Simulation summary

orthorhombic MgGeN2, element: Mg by DFT (PBEsol) => average ²⁵Mg isotropic shielding 475.2 ppm, spread of ²⁵Mg's shielding between its sites 0 ppm